HSE06 on r2SCAN geometries predicts that a Zn atom (bonded to 4 O; 3.78 Å from the defect) at an O vacancy holding one H (charge -1; as H on metal; the missing O was bonded to 2 In and 2 Zn; nearest metals Zn at 1.7 Å, Zn at 2.0 Å, In at 2.3 Å, In at 2.4 Å and Ga at 3.5 Å) in amorphous In-Ga-Zn oxide (In:Ga:Zn = 5:1:3) (remark: such values missed their lab check; a learned potential made the glass; it may ionize in a larger cell; metals trap two of the electrons, and in HSE06 such forms are almost never as stable as charge +1) has a ⁶⁷Zn NMR quadrupolar coupling parameter C_Q of -35.7 MHz. r2SCAN meta-GGA gives an O atom (bonded to 1 In, 1 Ga and 2 Zn; 3.91 Å from the defect) at an O vacancy holding one H (charge -1; as H on metal; the missing O was bonded to 2 In and 1 Ga; nearest metals In at 2.0 Å, Ga at 2.2 Å, In at 2.3 Å, In at 3.4 Å and Ga at 3.6 Å) in a-InGaZnO (In:Ga:Zn = 3:1:1) (remark: not checked against measurements; a learned potential made the glass; metals trap two of the electrons, and in HSE06 such forms are almost never as stable as charge +1; without the cell's charged background, about 0.2 eV higher per unit of positive charge; with the core hole its sign may differ) an O 1s BE shift (initial state only) vs. mean O BE of the defect-free film of 0.28 eV and a change in the atom's initial-state O 1s binding energy on introducing the defect of 0.07 eV. RPBE-D3//r2SCAN+rVV10 gives octafluorocyclobutane adsorbed on a free monolayer of WS2 (coverage 0.72 per nm², intact) (remark: not checked against measurements) an E$_{ad}$ (negative values indicate attraction to the surface) of -0.24 eV. r2SCAN meta-GGA predicts that an unsupported (110) film with a thickness of 1.21 nm, made of Rh in #225 (slab of 9 atomic layers, ordered H adlayer (9.8 atoms/nm²) on the top surface) (remark: magnetic here, unlike the bulk, perhaps spuriously; functionals differ widely on its moments) has a maximum atomic magnetic moment of 0.78 μ_B, a min. on-site moment μ$_{min}$ (negative if antiparallel to μ$_{max}$) of -0.23 μ_B and a net total of the atom-resolved magnetic moments (10-atom cell) of 0.71 μ_B. r2SCAN+rVV10 predicts that an isolated Co adatom at a close-packed step edge of Pt(100) (remark: this method missed its lab check on metal adatoms; the program warned about an electronic state) has an adsorption energy at the step foot, relative to the free atom (negative = bound) of -5.138 eV. ωB97M-V//r2SCAN+rVV10 predicts that SiMe3(NHSiMe3) adsorbed on hydroxylated monoclinic HfO2(-111), with 2.3 terminal OH, 2.3 bridging OH and 2.3 H2O per nm² (0.76 intact molecules per nm²) (remark: not checked against measurements) has an E$_{ad}$ (negative values indicate attraction to the surface) of -1.03 eV. r2SCAN+rVV10 gives Ga-Lu co-doped h-BN-like AlN (16.7% Ga, 16.7% Lu of cation sites), constrained to be planar (σ = 0, single SQS configuration, Al$_{32}$Ga$_{8}$Lu$_{8}$N$_{48}$) an effective coordination number of aluminum of 4.4, an average bond distance of Al to its bonded neighbors of 1.959 Å, an effective coordination number of gallium of 4.3, an average bond distance of Ga to its bonded neighbors of 2.002 Å, an effective coordination number of lutetium of 4.8 and an average bond distance of Lu to its bonded neighbors of 2.172 Å. DD-PBE0 on HSE06 geometries gives the complex formed by an arsenic-on-gallium antisite and boron substituting for gallium in zinc blende GaAs (charge +1, spin 1/2, about Cs symmetry, nucleus: As with 3 Ga at 2.46 to 2.47 Å and 1 As at 2.57 Å, 4.5 Å from the atom with the most spin) a ⁷⁵As NQCC of 120 MHz and a net spin within the atom's Voronoi cell of 0.193 electrons. r2SCAN+rVV10 predicts that a shorted metal-ferroelectric-metal structure of Pca2_1 ZrO$_{2}$(001) with Ti-terminated TiN(111) as top and bottom electrodes (8 cation planes thick, rock-salt TiN strained to fit the film, abrupt single-domain model, polarization counted from cubic fluorite, with 1/2 O added and 1/2 H added for each outermost cation at its top interface, polarized toward the top interface, at the interface that the polarization points toward) (remark: not checked against measurements; the film reconstructed here) has a largest outward offset of the film's O from its terminal cation layer of 1.56 Å. PBEsol on r2SCAN+rVV10 geometries gives a shorted capacitor of polar (Pca21) Hf0.5Zr0.5O2 (111) between Pt(111) electrodes (6 cation planes thick, ordered alloy, fcc Pt strained to fit the film, abrupt single-domain model, polarization counted from cubic fluorite, with 1/2 O added for each outermost cation at its top interface, polarized toward the top interface) (remark: the same calculation in HSE06 missed its lab check; an electrode reconstructed; the film became distorted at an interface) a Schottky barrier for electrons Φ$_{Bn}$ (P away from the contact) of 2.32 eV, an E$_{C}$ − E$_{F}$ at the interface that the polarisation points towards of 3.16 eV, a hole Schottky barrier height with polarization pointing away from the interface of 1.75 eV and a hole SBH at the interface on the head side of the polarization vector of 0.91 eV. optB88-vdW//rev-vdW-DF2 gives the reaction Ni(EtCp)2(g) + 5 H2(g) → Ni(s) + 7 C2H4(g) (remark: this method missed its lab check, putting depositions too far uphill) a ΔE$_{elec}$ of reaction of 1.15 eV, a reaction free energy at 200 °C with each gas at 1 bar of 0.08 eV, a reaction free energy at 300 °C with each gas at 1 bar of -0.25 eV and a reaction free energy at 400 °C with each gas at 1 bar of -0.55 eV. r2SCAN-D4/SMD//B3LYP-D4 predicts that the aqueous oxidation of the Si-H bond of SiH(OH)2-H by peracetic acid (3 further explicit waters, etchant at 1 mol/L, an alternative to the lowest path found, multistep oxidation) (remark: this method missed its lab check) has a Gibbs energy of activation at 25 °C taken as the largest increase from the reactants or any preceding minimum of 54.9 kJ/mol. DD-PBE0 on HSE06 geometries gives the complex formed by arsenic substituting for nitrogen and hydrogen in an interstitial position in wurtzite GaN (charge 0, spin 1/2, about Cs symmetry, nucleus: As with 4 Ga at 2.27 to 2.30 Å, part of the defect, 3.21 Å from the atom with the most spin) (remark: this charge is never the stable one; the sign means little, as η is near 1) a ⁷⁵As NQCC of 14.3 MHz. HSE06 hybrid DFT predicts that Fe interstitial near the Si$_{4}$O$_{5}$N$_{2}$–Si(001) interface (0.2 Å into the Si from interface 2, bonded to 1 N + 4 Si at charge +2, bonded to 1 N + 5 Si at charge -1) (remark: one site in one model; this method missed its lab check) has an a$_{iso}$ (57Fe, atom with the most spin, q = +2) of -25.2 MHz. PBEsol on HSE06 geometries gives the complex formed by aluminum substituting for germanium and nitrogen substituting for oxygen in α-quartz GeO$_{2}$ (charge 0, spin 1, about C1 symmetry, nucleus: O with 2 Ge at 1.75 Å, 3.18 Å from the atom with the most spin) a ¹⁷O isotropic hyperfine coupling constant of -2.75 MHz, a ¹⁷O anisotropic hfi parameter (A∥ − a)/2 of -1.23 MHz, a quadrupolar coupling constant χ of oxygen-17 of -7.12 MHz and a net spin within the atom's Voronoi cell of 0.014 electrons. r2SCAN on HSE06 geometries gives the complex formed by gallium substituting for tin and indium substituting for tin in rutile SnO$_{2}$ (charge -1, spin 1/2, about Cs symmetry, nucleus: Ga with 6 O at 1.91 to 2.13 Å, part of the defect, 2.13 Å from the atom with the most spin) a ⁶⁹Ga nuclear quadrupole coupling eQV_zz/h of -7.68 MHz and a net spin within the atom's Voronoi cell of -0.008 electrons. r2SCAN meta-GGA gives an extra Re atom in amorphous Ti37Al27C36 (relaxed from the largest voids, mean over sites) (remark: this method missed its lab check; a learned potential made the glass; an estimate, as the glass settled further at some sites; single hops understate the barrier to diffusion) a solution energy at the saddle point of the lowest-barrier hop, relative to bulk Re of 1.42 eV. HSE06 (partly with r2SCAN force constants) + T-matrix and Boltzmann transport predicts that gold substituting for carbon in 3C-SiC (q = +1, no scattering by free electrons or holes) (remark: the same calculation in r2SCAN missed its lab check on dopants that give free carriers; the defect's scattering is probably a little low; rough, as its electronic state depends on the k-points; the force constants are rough) has a lattice thermal conductivity (LTC) with 1 × 10^17 defects/cm^3 at T = 300 K of 537 W m⁻¹ K⁻¹, a phonon thermal conductivity at 300 K and a defect density of 1 × 10¹⁸ cm⁻³ of 510 W m⁻¹ K⁻¹, a lattice thermal conductivity at 300 K for a defect concentration of 1 × 10¹⁹ cm⁻³ of 377 W m⁻¹ K⁻¹ and a k$_{ph}$ (300 K, defect conc. 1e20 cm⁻³) of 144 W m⁻¹ K⁻¹. LAK on r2SCAN geometries gives a Zn atom (bonded to 5 O; to 4 O without the defect; 3.32 Å from the defect) at interstitial H (charge -1; as a hydroxyl; nearest metals In at 2.7 Å, In at 2.7 Å, In at 2.9 Å, In at 3.3 Å and In at 3.3 Å) in In-Zn-O in the amorphous phase (In:Zn at. ratio 5:1) (remark: such values missed their lab check; a learned potential made the glass; metals trap two of the electrons, and in HSE06 such forms are almost never as stable as charge +1; includes a lasting rearrangement of the glass) a ⁶⁷Zn NMR quadrupolar coupling parameter C_Q of 13.8 MHz. DD-RSH-CAM predicts that Sc on In's site in InAl7N8 in Cm (an ordered alloy) has a nearest-neighbor Sc-N distance (charge state +1) of 2.00 Å and a Sc dopant offset from the lattice site at q = +1 of 0.02 Å. r2SCAN meta-GGA predicts that an O atom (bonded to 2 Ga and 1 Zn; 3.21 Å from the defect) at interstitial H (charge -1; as H on metal; nearest metals Ga at 1.7 Å, Ga at 1.8 Å, Ga at 2.8 Å, Ga at 3.0 Å and Ga at 3.6 Å) in Ga-Zn-O in the amorphous phase (Ga:Zn at. ratio 5:1) (remark: such values missed their lab check; a learned potential made the glass; usually not the lowest form at this charge; includes a lasting rearrangement of the glass) has a nuclear quadrupole coupling constant C_Q of ¹⁷O of 6.25 MHz and an asymmetry parameter η of the electric field gradient tensor of 0.57. DFT (PBEsol) predicts that a 6-atom In cluster on the bare, p(2×2)-reconstructed Si(100) surface with buckled dimers (most stable structure located, not reacted with the substrate) (remark: the same calculation in r2SCAN+rVV10 missed its lab check; the flat form isn't level) has an energy gain per atom on clustering of isolated adatoms (positive if clustering is favourable) of 0.19 eV, an energy cost of splitting off one atom as an isolated adatom of 0.07 eV, a cluster binding energy per atom with respect to atoms in vacuum (> 0 if bound) of 3.08 eV, a dissociation energy into adsorbed 4-atom and 2-atom clusters of 0.55 eV and a dissociation energy into adsorbed 3-atom and 3-atom clusters of -0.08 eV. r2SCAN+rVV10 gives the reaction H2O(g) → O(surface) + H2(g) on Ir(111) + 3.9 O/nm² (adsorbed on the bare surface) (periodic surface cell, 0.76 nm² in area) (remark: this method missed its lab check) a mean differential reaction energy over the range from zero to this coverage of 0.56 eV. DFT (PBEsol) predicts that the band of the symmetric Si-Cl stretch of Cl bonded to Si (one mode per cell) at the reacting site after the step O-SiMe3* + Si2Cl6 → O-Si(SiCl3)Cl2* + SiMe3Cl (earlier: SiMe3(NMe2) binds at O-H and loses NMe2 as HNMe2; SiCl3 = trichlorosilyl) on α-cristobalite SiO2(101) with 4.9 single silanols per nm² (1.6 nm² cell) (remark: not checked against measurements; the product may have lower forms; less sure, as it couples to atoms that were held; rough, from few k-points) has an in-plane IR intensity per cell (x + y) of 47 km/mol.